Calculated properties

formula & system & method & remark & result \\
\hline
Ge replacing In, plus added H, near the interface of an amorphous HfO2 layer on amorphous In3GaZn2O8 & 3.3 Å into the a-In3GaZn2O8 from interface 1 & HISS & one site in one model; the glass itself may hold the carrier; its depth differs with its charge; the same calculation in HSE06 missed its lab check & (+2/0) charge transition level above the VBM of amorphous In3GaZn2O8 2.94 eV \\
vacant O site near the boundary between non-crystalline Al2O3 and non-crystalline In3GaZn2O8 & 2.1 Å from interface 2 in a-Al2O3, coordinated by 2 Al & HISS & one site in one model; one charge is only metastable; not converged with the cell's size; a lower structure may be missing; the same calculation in HSE06 missed its lab check & (+2/+1) charge transition level above the VBM of amorphous In3GaZn2O8 4.71 eV; (+2/0) charge transition level above the VBM of amorphous In3GaZn2O8 3.89 eV \\